DFT results

HSE06 hybrid DFT gives a vanadium dopant on a Cr site in scheelite-type strontium chromate (1 in 4) a lattice parameter a of 5.223 Å, a c-axis lattice parameter of 12.36 Å, a doped-site bond distance d_avg, averaged over the 4 nearest neighbours of 1.698 Å and a volumetric strain based on volume per atom of 0.856 %.